- RhV (space group P4/mmm), manganese-on-vanadium substitution (Mn_V), 1 in 16: SevenNet-l3i5 (machine-learned potential) substitution energy E_sub -0.12 eV
- Co4FeGa3 (space group R-3m), iridium-on-cobalt substitution (Ir_Co) (8-fold site), 1 in 16: r2SCAN substitution energy E_sub -0.32 eV
- BaRh6Si4 (space group P-6m2), germanium-on-silicon substitution (Ge_Si) (9-fold site), 1 in 12: HSE06 (remark: doubtful: it includes the strain energy of another functional's geometry) substitution energy E_sub 0.94 eV
- Au3Sb2 (space group R-3m), lead-on-antimony substitution (Pb_Sb), 1 in 14: PET-OMAD-S (machine-learned potential) substitution energy E_sub 0.06 eV
- LaMgSn2 (space group I-42m), cadmium-on-magnesium substitution (Cd_Mg), 1 in 8: r2SCAN substitution energy E_sub 0.31 eV
- Hf4NiSi (space group P4/mcc), aluminum-on-nickel substitution (Al_Ni), 1 in 4: r2SCAN substitution energy E_sub 0.26 eV
- SrMgPdAg (space group R3m), Pt substituting for Pd, 1 in 8: MS-B86bl (remark: doubtful: it includes the strain energy of another functional's geometry) substitution energy E_sub -0.30 eV
- Sc4Zn (space group I4/mmm), Cd substituting for Zn, 1 in 5: vdW-DF-cx (remark: doubtful: it includes the strain energy of another functional's geometry) substitution energy E_sub 0.27 eV
- hexagonal Ga2S3 (space group P61), Mn substituting for Ga (site 1 of 2), 1 in 12: r2SCAN substitution energy E_sub 0.50 eV
- Ge2O6Zr (space group C2/c), tin-on-zirconium substitution (Sn_Zr), 1 in 4: r2SCAN substitution energy E_sub 5.91 eV
- inverse perovskite Ca3NTl, lead-on-calcium substitution (Pb_Ca), 1 in 24: BEEF-vdW (remark: doubtful) substitution energy E_sub 1.10 eV
- Al2CaCu4Hf (space group P-6m2), tungsten-on-hafnium substitution (W_Hf), 1 in 4: PBEsol substitution energy E_sub 2.09 eV
- Ag8AuIn3 (space group P3m1), cadmium-on-silver substitution (Cd_Ag) (site 7 of 8), 1 in 32: r2SCAN+rVV10 (remark: doubtful: it includes the strain energy of another functional's geometry) substitution energy E_sub -0.10 eV
- ramsdellite O2Ti, hydrogen-on-oxygen substitution (H_O) (site 2 of 2), 1 in 16: r2SCAN substitution energy E_sub 4.33 eV
- MnCo2CSn (space group P4/mmm), Ni substituting for Co, 1 in 12: PBEsol (remark: doubtful) substitution energy E_sub 0.05 eV
- BCoNSc (space group P4/nmm), indium-on-scandium substitution (In_Sc), 1 in 8: MACE-MPA-0 (machine-learned potential) substitution energy E_sub 4.73 eV
- Cu2In2S5Zn (space group P1), mercury-on-indium substitution (Hg_In) (site 1 of 2), 1 in 8: r2SCAN+D3(BJ)-ATM+SOC substitution energy E_sub 1.52 eV
- InMg2Nb (space group P4/mmm), cadmium-on-indium substitution (Cd_In), 1 in 8: HSE06 substitution energy E_sub 0.48 eV
- rocksalt MgSe (space group Fm-3m), tin-on-magnesium substitution (Sn_Mg), 1 in 27: AM05 (remark: doubtful: it includes the strain energy of another functional's geometry) substitution energy E_sub 1.99 eV
- Hf3ZrTiN5 (space group R3m), Se substituting for N (site 2 of 5), 1 in 20: PBEsol substitution energy E_sub 5.13 eV
- AlGa5Sb6 (space group Pm), arsenic-on-antimony substitution (As_Sb) (site 5 of 6), 1 in 12: PET-MAD-S 1.6 (machine-learned potential) substitution energy E_sub -0.22 eV
- Ir5Ta3 (space group Cmmm), silver-on-iridium substitution (Ag_Ir) (site 1 of 3), 1 in 20: PET-OMat-S (machine-learned potential) substitution energy E_sub 1.88 eV
- CsIn3 (space group F222), gallium-on-indium substitution (Ga_In) (6-fold site), 1 in 18: PET-OMAD-S (machine-learned potential) substitution energy E_sub 0.14 eV
- A15 Nb3Pt (space group Pm-3n), silicon-on-platinum substitution (Si_Pt), 1 in 8: SCAN+rVV10 (remark: doubtful: it includes the strain energy of another functional's geometry) substitution energy E_sub 0.31 eV